DFT results

## LaPd$_2$B$_2$C (I4/mmm)
derived from r2SCAN and from Eliashberg theory (on PBEsol's linear response) results
μ₀H_c(0 K): 8 mT